Simulation summary

Q: What does HSE06-D3(BJ)//r²SCAN+rVV10 with a ωB97M-V cluster correction give for the reaction Si-H* + W(NtBu)2(NMe2)2 → Si-NMe2* + WH(NtBu)2(NMe2) (ligand's swap with surface hydrogen) on Si(100)-(2×1):H (one H per dimer atom) (simulation box cross-sectional area: 1.18 nm2) (remark: not checked against measurements)?
A: The reaction barrier with respect to the adsorbed initial state is 0.95 eV, the TS energy relative to isolated reactants is 0.06 eV, the reverse activation energy relative to the adsorbed products is 0.86 eV and the overall energy barrier including desorption (largest rise from any state to a subsequent one) is 0.95 eV.

Task: estimate the r²SCAN+rVV10 result for the reaction O-Ni(C5H5)* + H2O + H2O → O-Ni(OH)* + CpH + H2O (co-reactant's ligand exchange; following O-H* + NiCp2 → O-Ni(C5H5)* + CpH; the grafted Ni is bonded to one O of the surface) on α-cristobalite SiO2(101) with single silanols (one OH per surface Si) at 4.9 per nm² (slab model with a 1.63 nm² lateral cell) (remark: this method missed its lab check on barriers; a higher saddle may lie on the way; a spin crossing wasn't calculated; the path was followed in a higher electronic state).
Answer: energy barrier measured from the adsorbed state 1.79 eV, ETS relative to separated reactants 0.02 eV, reverse activation energy from the adsorbed products 0.69 eV and overall energy barrier including desorption (largest rise from any state to a later one) 2.56 eV

Q: What does HSE06-D3(BJ)//r²SCAN+rVV10 give for the reaction SiH3CH3(g) → SiH2CH3* + H* (dissociative adsorption; SiH2CH3 goes to the Ge atom and H to the Sn atom) at the two atoms of one dimer (bare Ge and bare Sn) on otherwise H-saturated Ge(001)(2×1) (slab model with a 2.56 nm² lateral cell) (remark: r2SCAN+rVV10 missed its lab check on barriers)?
A: The energy barrier measured from the adsorbed state is 1.06 eV, the ETS relative to separated reactants is 0.43 eV, the ΔE‡_rev is 1.96 eV and the effective energy barrier (largest climb from any state to any later state on the path) is 1.06 eV.

Task: estimate the r²SCAN+rVV10 result for the reaction PH3(g) + Cl* → PH2* + HCl(g) (exchange with a surface group; the molecule's H atom bonds to the surface group's Cl atom, and the rest of the molecule stays on the surface) at a surface Ga atom on otherwise clean GaAs(111)A-2x2 (neighbouring As site occupied by H, cell area 1.66 nm²) (remark: not checked against measurements; the saddle may be that of another motion).
Answer: energy barrier measured from the adsorbed state 1.65 eV, ETS relative to separated reactants 0.93 eV, reverse activation energy from the adsorbed products 0.16 eV and overall energy barrier including desorption (largest rise from any state to a later one) 1.93 eV

Q: What does RPBE//r²SCAN+rVV10 give for the etch step (*N)(*O)2SiF + HF(g) → (*N)(*O)SiF2 + *OH (HF breaking the Si-O back bond) on amorphous Si2N2O with 1.7 × 10¹⁴ NH2/cm², 3.4 × 10¹⁴ OH/cm² and 3.4 × 10¹⁴ NH/cm² (Si site, starting neighbours F 1.59 Å, O 1.62 Å, O 1.62 Å, N 1.70 Å, the 1.62 Å bond breaks, 1.18 nm² surface cell) (remark: r2SCAN+rVV10 missed its lab check on barriers; a higher saddle may lie on the way; its edge-sharing tetrahedra may be unusually reactive; one patch of a glass that a learned potential made; one site of one small amorphous model; the surface is metastable, as it has a lower form)?
A: The activation energy Ea with respect to the adsorbed reactant state is 1.29 eV, the TS energy relative to isolated reactants is 0.81 eV and the backward activation energy Ea,b is 0.79 eV.

Q: What does RPBE//r²SCAN+rVV10 give for the reaction N-AlMe2* + NH2 → N-AlMe(NH2)* + Me (ligand's substitution by a radical; following N-H* + AlMe3 → N-AlMe2* + CH4; the grafted Al is bonded to one N and one NH2 of the surface) on AlN (10-10) surface, NH2:Al = 1:1 and H:N = 1:1 in the top layer, NH2 on Al and H on N (slab model with a 0.93 nm² lateral cell) (remark: not checked against measurements)?
A: The energy barrier measured from the adsorbed state is 0.94 eV, the ETS relative to separated reactants is 0.95 eV and the reverse activation energy from the adsorbed products is 2.03 eV.

Q: What does HSE06-D3(BJ)//r²SCAN+rVV10 give for the etch step (*N)3SiF + HF(g) + HF(g) → (*N)2SiF2 + *NH + HF(g) (HF breaking the Si-N back bond, with a second HF as the proton's relay) on a-Si3N4 with 4.3 NH2/nm² and 4.3 NH/nm² (Si center, neighbors before reaction F (1.60 Å), N (1.73 Å), N (1.76 Å) and N (1.78 Å), scission of the 1.78 Å bond, 1.16 nm² cell) (remark: r2SCAN+rVV10 missed its lab check on barriers; a higher saddle may lie on the way; a proton is already shared or passed in the adsorbed state; its edge-sharing tetrahedra may be unusually reactive; one patch of a glass that a learned potential made; one site of one small amorphous model; the surface is metastable, as it has a lower form)?
A: The activation energy Ea with respect to the adsorbed reactant state is 0.95 eV.

Q: What does HSE06-D3(BJ)//r²SCAN+rVV10 give for the ligand transfer O* + BBr3 → O-BBr2* + Br*, which hands Br to a top Zr atom (originally bonded to 6 O) on clean (-111) facet of m-ZrO2 (periodic surface cell, 1.33 nm² in area) (remark: not checked against measurements; a higher saddle may lie on the way; the ligand ends on another atom; the saddle covers only a later part of the step)?
A: The energy barrier from the adsorbed state is 0.05 eV and the transition state energy with respect to the separated reactants is -3.40 eV.

Q: What does r²SCAN+rVV10 give for the etch step *NbF4 + *F → NbF5(g) (the Nb is an adatom, and takes F from the terrace) on Nb(110) with 0.8×10¹⁴ F/cm² on its terrace (periodic surface cell, 1.23 nm² in area) (remark: not checked against measurements; a higher saddle may lie on the way)?
A: The activation energy barrier is 0.72 eV.

Q: What does r²SCAN+rVV10 give for the reaction ZnEt2 → ZnEt* + Et* (dissociative adsorption) on pristine Pt(111) surface (slab model with a 1.07 nm² lateral cell) (remark: this method missed its lab check on barriers; no saddle was found)?
A: The barrier height with respect to the start of the path is 0.00 eV.

Task: estimate the HSE06-D3(BJ)//r²SCAN+rVV10 result for the ligand transfer F* + SiCl3(CH3) → Cl* + SiFCl2(CH3), which hands Cl to a top In atom (originally bonded to 6 F) on (01-12) InF3 surface (periodic surface cell, 1.17 nm² in area) (remark: r2SCAN+rVV10 missed its lab check on barriers).
Answer: energy barrier from the adsorbed state 0.34 eV, transition state energy with respect to the separated reactants -0.19 eV and reverse activation energy from the adsorbed products 0.98 eV

Q: What does r²SCAN+rVV10 give for the reaction NH3(g) → NH2* + H* (dissociative adsorption; NH2 goes to the In atom and H to the P atom) at two bonded surface atoms (bare In and bare P) on clean InP(110) slab (simulation box cross-sectional area: 1.47 nm2) (remark: this method missed its lab check on barriers)?
A: The reaction barrier with respect to the adsorbed initial state is 2.01 eV, the TS energy relative to isolated reactants is 0.74 eV and the barrier ΔE‡ to the back reaction is 0.23 eV.

Q: What does rev-vdW-DF2//r²SCAN+rVV10 give for the reaction CoCp(CO)2 → Co(C5H5)(CO)* + CO* (dissociative adsorption) on pristine Al(111) surface (slab model with a 1.10 nm² lateral cell) (remark: r2SCAN+rVV10 missed its lab check on barriers; a higher saddle may lie on the way)?
A: The energy barrier measured from the adsorbed state is 1.04 eV, the ETS relative to separated reactants is -0.38 eV and the ΔE‡_rev is 0.27 eV.

Q: What does RPBE//r²SCAN+rVV10 give for the reaction O-H* + VCl4 → O-VCl3* + HCl (first ligand exchange) on hydroxylated monoclinic HfO2(-111) with 2.3 terminal and 2.3 bridging OH/nm² (slab model with a 1.31 nm² lateral cell) (remark: r2SCAN+rVV10 missed its lab check on barriers; a higher saddle may lie on the way; a lower path may exist; no saddle was found; other bonds change too)?
A: The barrier height with respect to the start of the path is 0.56 eV.

Task: estimate the RPBE//r²SCAN+rVV10 result for the reaction H(g) + CH3* → CH4(g) (abstraction by a radical) at a surface Si atom on otherwise H-covered 4H-SiC(11-20) (a neighbouring C bears H, 1.07 nm² cell) (remark: r2SCAN+rVV10 missed its lab check on barriers).
Answer: energy barrier measured from the adsorbed state 0.70 eV, ETS relative to separated reactants 0.74 eV, reverse activation energy from the adsorbed products 2.18 eV and overall energy barrier including desorption (largest rise from any state to a later one) 0.74 eV

Q: What does r²SCAN on r²SCAN+rVV10 geometries give for the reaction La-O + CH3OH → La-OCH3 + H-O of one molecule with one La-O bond in a-La2Si2O7 (single site chosen for a low-energy TS and product: bond length 2.16 Å, La under attack bound to 6 O, departing O bound to 3 La with angles of 127° and 138° to that bond) (remark: barely checked against measurements; a learned potential made the glass; other bonds change too; probably about 0.2 eV too low, to judge by coupled cluster on molecules; the search is unsure in glasses with a metal; the attacked bond doesn't fully break; the starting state may be no true minimum)?
A: The barrier to reaction from the molecule's energetically most favourable state beside the bond is 0.77 eV.

Q: What does r²SCAN+rVV10 give for the reaction H* + H* → H2(g) (recombinative desorption) at two top atoms that face each other across a trough (Ge-H and Ge-H) on Si(110) surface with H termination (slab model with a 1.25 nm² lateral cell) (remark: this method missed its lab check on barriers)?
A: The barrier height is 1.84 eV and the reverse activation energy from the adsorbed products is 0.12 eV.

Q: What does RPBE//r²SCAN+rVV10 give for the reaction SiH2Cl* + H* → SiH2* + HCl(g) (elimination from an adsorbed fragment; the group's Cl leaves with the other site's H) at neighbouring atoms of two dimers in one row (Ge-SiH2Cl and Ge-H) on otherwise H-saturated Ge(001)(2×1) (slab model with a 2.56 nm² lateral cell) (remark: not checked against measurements)?
A: The reaction barrier, largest energy increase from a minimum to a saddle is 2.49 eV.

Q: What does rev-vdW-DF2//r²SCAN+rVV10 give for the reaction C2H5* + H* → C2H6(g) (recombinative desorption) at two top atoms that face each other across a trough (Al-C2H5 and Sb-H) on otherwise adsorbate-free AlSb(110) surface (slab model with a 1.61 nm² lateral cell) (remark: r2SCAN+rVV10 missed its lab check on barriers)?
A: The barrier height is 0.89 eV and the reverse activation energy from the adsorbed products is 1.68 eV.

Task: estimate the PBE0-D3(BJ) on r²SCAN+rVV10 geometries result for the reaction Al-O + NH3 → Al-NH2 + H-O of one molecule with one Al-O bond in a-Al3O3N (one representative 1.98 Å bond, attacked Al coordinated by 3 O and 2 N, leaving O by 3 Al at 88° and 123° to that bond) (remark: barely checked against measurements; a learned potential made the glass; other bonds change too; probably about 0.2 eV too low, to judge by coupled cluster on molecules; the search is unsure in glasses with a metal; next to no barrier is left with zero-point energy).
Answer: barrier to reaction from the molecule's energetically most favourable state beside the bond 0.06 eV

Q: What does PBE0-D3(BJ) on r²SCAN+rVV10 geometries give for the reaction Si-O + NH3 → Si-NH2 + H-O of one molecule with one Si-O bond in a-Y2Si2O7 (one typical bond, r(Si–O) = 1.64 Å, CN(attacked Si) = 4 O, CN(leaving O) = 1 Si + 2 Y, θ at O = 121°, 128° relative to the bond) (remark: barely checked against measurements; a learned potential made the glass; other bonds change too; probably about 0.2 eV too low, to judge by coupled cluster on molecules; the search is unsure in glasses with a metal; the highest of 4 saddles; the H passes by way of another atom; includes the molecule's move from another atom, where it may react more easily; a higher saddle may lie on the way)?
A: The barrier to reaction from the molecule's energetically most favourable state beside the bond is 2.47 eV.

Task: estimate the ωB97M-V//r²SCAN+rVV10 result for the reaction O-H* + Si2Cl6 → O-Si(SiCl3)Cl2* + HCl (first ligand exchange; SiCl3 = trichlorosilyl) on hydroxylated (0001) surface of hexagonal La2O3 with 10.0 OH groups per nm² (slab model with a 1.20 nm² lateral cell) (remark: r2SCAN+rVV10 missed its lab check on barriers; a higher saddle may lie on the way; a lower path may exist; the products lie above the transition state; the saddle covers only part of the step; the saddle may be that of another motion).
Answer: energy barrier measured from an intermediate 0.10 eV and ETS relative to separated reactants -2.59 eV

Q: What does RPBE//r²SCAN+rVV10 give for the reaction N2H4 → NH2* + NH2* (dissociative adsorption) on pristine Au(111) surface (slab model with a 1.16 nm² lateral cell) (remark: r2SCAN+rVV10 missed its lab check on barriers)?
A: The energy barrier measured from the adsorbed state is 1.60 eV, the ETS relative to separated reactants is 1.51 eV and the ΔE‡_rev is 0.03 eV.

Task: estimate the ωB97M-V//r²SCAN+rVV10 result for the ligand transfer F* + AlCl(CH3)2 → CH3* + AlFCl(CH3), which hands CH3 to a top Al atom (originally bonded to 5 F) on (11-20) surface of α-AlF3 (periodic surface cell, 1.39 nm² in area) (remark: r2SCAN+rVV10 missed its lab check on barriers; a higher saddle may lie on the way; a lower path may exist).
Answer: energy barrier from the adsorbed state 0.38 eV, transition state energy with respect to the separated reactants -1.90 eV and reverse activation energy from the adsorbed products 0.64 eV

Q: What does rev-vdW-DF2//r²SCAN+rVV10 give for the ligand transfer F* + Al(C2H5)3 → C2H5* + AlF(C2H5)2, which hands C2H5 to a top Zr atom (originally bonded to 6 F) on ZrF4 (β polymorph), (-111) surface (periodic surface cell, 1.80 nm² in area) (remark: r2SCAN+rVV10 missed its lab check on barriers; a higher saddle may lie on the way; a lower path may exist)?
A: The energy barrier from the adsorbed state is 0.32 eV, the transition state energy with respect to the separated reactants is -0.45 eV and the reverse activation energy from the adsorbed products is 0.15 eV.

Task: estimate the r²SCAN+rVV10 result for the reaction O-H* + ZnEt2 → O-ZnEt* + C2H6 (first ligand exchange) on β-Ga2O3(010) slab hydroxylated with 5.8 terminal and 5.8 bridging OH per nm² (simulation box cross-sectional area: 1.37 nm2) (remark: this method missed its lab check on barriers).
Answer: reaction barrier with respect to the adsorbed initial state 0.36 eV, TS energy relative to isolated reactants -0.68 eV, reverse activation energy relative to the adsorbed products 1.84 eV and overall energy barrier including desorption (largest rise from any state to a subsequent one) 0.37 eV

Task: estimate the rev-vdW-DF2//r²SCAN+rVV10 result for the reaction CH3* + H* → CH4(g) (recombinative desorption) at two bonded surface atoms (C-CH3 and C-H) on otherwise H-terminated diamond (110) surface (slab model with a 1.07 nm² lateral cell) (remark: r2SCAN+rVV10 missed its lab check on barriers; a higher saddle may lie on the way; the saddle covers only part of the step).
Answer: barrier height with respect to the start of the path 2.97 eV and reverse activation energy from the adsorbed products 1.21 eV

Q: What does r²SCAN+rVV10 give for the ligand transfer F* + TiCl4 → Cl* + TiFCl3, which hands Cl to a top Sc atom (originally bonded to 6 F) on sixfold-coordinated site on ScF3(100) (periodic surface cell, 1.62 nm² in area) (remark: this method missed its lab check on barriers; a higher saddle may lie on the way; a lower path may exist)?
A: The energy barrier from the adsorbed state is 0.79 eV, the transition state energy with respect to the separated reactants is -0.94 eV and the reverse activation energy from the adsorbed products is 0.01 eV.

Q: What does rev-vdW-DF2//r²SCAN+rVV10 give for the etch step *RuO2 + *F → RuO2F(g) (the Ru is an adatom, and takes F from the terrace) on Ru(0001) with 4.0×10¹⁴ F/cm² on its terrace (periodic surface cell, 1.01 nm² in area) (remark: not checked against measurements; a lower path may exist; a structure isn't fully relaxed; the products lie above the transition state; the saddle covers only part of the step)?
A: The activation energy barrier is 0.28 eV.

Q: What does r²SCAN+rVV10 give for the ligand transfer F* + AlH(CH3)2 → H* + AlF(CH3)2, which hands H to a top La atom (originally bonded to 9 F) on LaF3(0001) (1.33 nm² cell) (remark: this method missed its lab check on barriers; a higher saddle may lie on the way; a lower path may exist; other bonds change too; the barrier may be largely the molecule's release from another site; the saddle may be that of another motion)?
A: The energy barrier from the adsorbed state is 0.90 eV, the transition state energy with respect to the separated reactants is -0.91 eV, the reverse activation energy from the adsorbed products is 0.32 eV and the overall barrier including desorption (largest rise from any state to a later one) is 2.32 eV.

Task: estimate the RPBE//r²SCAN+rVV10 result for the reaction Al(CH3)3(g) → Al(CH3)2* + CH3* (dissociative adsorption; Al(CH3)2 goes to the Sb atom and CH3 to the In atom) at two bonded surface atoms (bare In and bare Sb) on clean InSb(110) (1.80 nm² cell) (remark: r2SCAN+rVV10 missed its lab check on barriers).
Answer: energy barrier measured from the adsorbed state 0.29 eV, ETS relative to separated reactants 0.50 eV, ΔE‡_rev 0.18 eV and effective energy barrier (largest climb from any state to any later state on the path) 0.50 eV

Task: estimate the RPBE//r²SCAN+rVV10 result for the reaction O-H* + PCl3 → O-PCl2* + HCl (first ligand exchange) on α-Al2O3(0001) hydroxylated to 15.3 bridging OH/nm² (simulation box cross-sectional area: 1.37 nm2) (remark: r2SCAN+rVV10 missed its lab check on barriers).
Answer: reaction barrier with respect to the adsorbed initial state 0.88 eV, TS energy relative to isolated reactants 1.09 eV, reverse activation energy relative to the adsorbed products 0.93 eV and overall energy barrier including desorption (largest rise from any state to a subsequent one) 1.09 eV